Simulation summary

Formula  Symmetry  Case  Method  Result
Sr₂HfNbO₆  P4/mmm  -  TPSS  DOS within ~0.2 eV of EF 0.229 states/eV per atom
MoSn₂S₂Se₄  P-3m1  external pressure of 3 GPa  rev-vdW-DF2  (V − V0)/V0 -6.687 %